Formula, Space group, Theory, Result
B2 Cu1 O6 Sn1, P-1, r2SCAN+U, mean Bader basin volume (Cu) 9.2 Å³; mean Bader basin volume (Sn) 9.7 Å³; mean Bader basin volume (B) 1.5 Å³; mean Bader basin volume (O) 12.5 Å³
Co8 Fe1 Y3, R-3m, r2SCAN, mean Bader basin volume (Y) 14.5 Å³; mean Bader basin volume (Fe) 15.2 Å³; mean Bader basin volume (Co) 14.8 Å³
Ag1 F4 Sr1, C2/m, r2SCAN, mean Bader basin volume (Ag) 16.4 Å³; mean Bader basin volume (Sr) 16.4 Å³; mean Bader basin volume (F) 14.9 Å³
FeNi12Ga3, P4/mmm, r2SCAN, mean Bader basin volume (Fe) 10.0 Å³; mean Bader basin volume (Ni) 11.1 Å³; mean Bader basin volume (Ga) 11.0 Å³
Cd1 P1 Pd5, P4/mmm, r2SCAN, mean Bader basin volume (Pd) 16.3 Å³; mean Bader basin volume (Cd) 14.8 Å³; mean Bader basin volume (P) 12.3 Å³
Ag1 Ir1 O6 Rh1, P-31c, r2SCAN, mean Bader basin volume (Ag) 15.4 Å³; mean Bader basin volume (Rh) 10.6 Å³; mean Bader basin volume (Ir) 10.9 Å³; mean Bader basin volume (O) 11.5 Å³
Rh5 Sc2 Si1, Pbam, r2SCAN, mean Bader basin volume (Sc) 9.1 Å³; mean Bader basin volume (Rh) 17.2 Å³; mean Bader basin volume (Si) 11.6 Å³
SrCu2, C2/m, r2SCAN, mean Bader basin volume (Sr) 20.8 Å³; mean Bader basin volume (Cu) 21.9 Å³
Al6 Ir1 Sr1, P4/mmm, r2SCAN, mean Bader basin volume (Sr) 19.2 Å³; mean Bader basin volume (Ir) 40.2 Å³; mean Bader basin volume (Al) 16.5 Å³
PbHf(AsO4)2, C2/m, r2SCAN, mean Bader basin volume (Pb) 22.6 Å³; mean Bader basin volume (Hf) 9.9 Å³; mean Bader basin volume (As) 7.9 Å³; mean Bader basin volume (O) 16.3 Å³
RbSH (rubidium hydrogen sulfide), R3m, r2SCAN+rVV10, mean Bader basin volume (Rb) 29.2 Å³; mean Bader basin volume (H) 8.0 Å³; mean Bader basin volume (S) 39.1 Å³
K2Ni(SO4)2·6H2O, P21/c, r2SCAN+U, mean Bader basin volume (K) 20.7 Å³; mean Bader basin volume (Ni) 9.0 Å³; mean Bader basin volume (H) 1.7 Å³; mean Bader basin volume (S) 3.6 Å³; mean Bader basin volume (O) 17.1 Å³
In1 Sr12 Zn6, Im-3, r2SCAN, mean Bader basin volume (Sr) 27.7 Å³; mean Bader basin volume (Zn) 45.1 Å³; mean Bader basin volume (In) 79.6 Å³
Ga4 La2 Mg1 Ni3, P-4m2, r2SCAN, mean Bader basin volume (La) 21.9 Å³; mean Bader basin volume (Mg) 6.7 Å³; mean Bader basin volume (Ni) 18.1 Å³; mean Bader basin volume (Ga) 20.3 Å³
Rb2Ni(H2P2O7)2·2H2O, P-1, r2SCAN+U, mean Bader basin volume (Rb) 26.8 Å³; mean Bader basin volume (Ni) 8.8 Å³; mean Bader basin volume (H) 1.5 Å³; mean Bader basin volume (P) 2.9 Å³; mean Bader basin volume (O) 17.0 Å³
Ga8 Ni6 Si1, R-3, r2SCAN, mean Bader basin volume (Ni) 12.7 Å³; mean Bader basin volume (Ga) 14.0 Å³; mean Bader basin volume (Si) 13.1 Å³
Cl8 Cs6 Sn1, R-3, r2SCAN+rVV10, mean Bader basin volume (Cs) 37.3 Å³; mean Bader basin volume (Sn) 22.2 Å³; mean Bader basin volume (Cl) 35.6 Å³
As1 Ge2 Rh3 Sc3, P-62m, r2SCAN, mean Bader basin volume (Sc) 10.7 Å³; mean Bader basin volume (Rh) 19.4 Å³; mean Bader basin volume (Ge) 20.4 Å³; mean Bader basin volume (As) 16.7 Å³
C2 Si1 Sn1 Ti4, P-6m2, r2SCAN, mean Bader basin volume (Ti) 9.5 Å³; mean Bader basin volume (Sn) 25.2 Å³; mean Bader basin volume (Si) 21.2 Å³; mean Bader basin volume (C) 13.3 Å³
Cs2Al2As2O7, Imm2, r2SCAN, mean Bader basin volume (Cs) 36.8 Å³; mean Bader basin volume (Al) 3.6 Å³; mean Bader basin volume (As) 19.5 Å³; mean Bader basin volume (O) 17.7 Å³
Sr2MgIn, Cmcm, r2SCAN, mean Bader basin volume (Sr) 25.0 Å³; mean Bader basin volume (Mg) 24.7 Å³; mean Bader basin volume (In) 64.6 Å³
CoSn3Te, P21, r2SCAN+rVV10, mean Bader basin volume (Co) 14.7 Å³; mean Bader basin volume (Sn) 24.8 Å³; mean Bader basin volume (Te) 32.7 Å³
F9 Pd1 Pt2, C2, r2SCAN, mean Bader basin volume (Pd) 17.7 Å³; mean Bader basin volume (Pt) 12.8 Å³; mean Bader basin volume (F) 13.4 Å³
Mg7Cu, P-6m2, r2SCAN, mean Bader basin volume (Mg) 11.3 Å³; mean Bader basin volume (Cu) 43.0 Å³
Bi4Te3, R-3m, r2SCAN+rVV10, mean Bader basin volume (Bi) 31.7 Å³; mean Bader basin volume (Te) 39.6 Å³
Cu2 Mg1 S4 Sb1, I-42m, r2SCAN, mean Bader basin volume (Cu) 14.1 Å³; mean Bader basin volume (Mg) 6.4 Å³; mean Bader basin volume (Sb) 23.6 Å³; mean Bader basin volume (S) 28.0 Å³
B1 Co4 Sc1, P6/mmm, r2SCAN, mean Bader basin volume (Sc) 10.6 Å³; mean Bader basin volume (Co) 12.7 Å³; mean Bader basin volume (B) 8.2 Å³
C15b ZrNi5, -, r2SCAN, mean Bader basin volume (Zr) 12.5 Å³; mean Bader basin volume (Ni) 12.2 Å³
V5Cr4Co, P4/mmm, r2SCAN, mean Bader basin volume (V) 11.1 Å³; mean Bader basin volume (Cr) 13.7 Å³; mean Bader basin volume (Co) 14.5 Å³
Ca2MnRh3As4, P-4m2, r2SCAN, mean Bader basin volume (Ca) 13.6 Å³; mean Bader basin volume (Mn) 13.5 Å³; mean Bader basin volume (Rh) 20.1 Å³; mean Bader basin volume (As) 20.5 Å³
F16 Ga2 Sr5, Ccce, r2SCAN, mean Bader basin volume (Sr) 16.6 Å³; mean Bader basin volume (Ga) 6.3 Å³; mean Bader basin volume (F) 14.6 Å³
LuPt, Pnma, r2SCAN, mean Bader basin volume (Lu) 14.4 Å³; mean Bader basin volume (Pt) 27.0 Å³